First-principles data

| crystal | theory | result |
|---|---|---|
| Mg in place of one Co atom 4.1 Å below the Al/Co-terminated CoAl(110) surface | rev-vdW-DF2 | Mg height above the topmost atoms of the clean surface -4.06 Å; off-centre displacement of the magnesium atom 0.08 Å; Mg–Al NN distance 2.56 Å; Mg–Co NN distance 2.78 Å; QTAIM charge of Mg 1.46 e; greatest distance moved by a host atom 0.19 Å |
| single Mg dopant replacing a host atom 4.6 Å under the Nb(110) surface | rev-vdW-DF2 | Mg height above the topmost atoms of the clean surface -4.54 Å; off-centre displacement of the magnesium atom 0.04 Å; Mg–Nb NN distance 2.91 Å; QTAIM charge of Mg 1.41 e; greatest distance moved by a host atom 0.09 Å |
| one Mg atom replacing one Si atom 2.5 Å under the Si-terminated (112) face of MoSi2 in its tetragonal form | rev-vdW-DF2 | Mg height above the topmost atoms of the clean surface -2.47 Å; off-centre displacement of the magnesium atom 0.08 Å; Mg–Si NN distance 2.53 Å; Mg–Mo NN distance 2.65 Å; QTAIM charge of Mg 1.48 e; greatest distance moved by a host atom 0.24 Å |
| single Mg dopant replacing a host atom 4.2 Å under the Ru(0001) surface | rev-vdW-DF2 | Mg height above the topmost atoms of the clean surface -4.20 Å; off-centre displacement of the magnesium atom 0.01 Å; Mg–Ru NN distance 2.70 Å; QTAIM charge of Mg 1.50 e; greatest distance moved by a host atom 0.07 Å |